Ga3AlP2As2 (P-4m2) by PBEsol → VRH shear modulus G 46.20 GPa, aggregate Young's modulus Y (VRH) 115.5 GPa, elastic modulus C11 148.1 GPa, elastic modulus C12 28.72 GPa, elastic modulus C13 55.72 GPa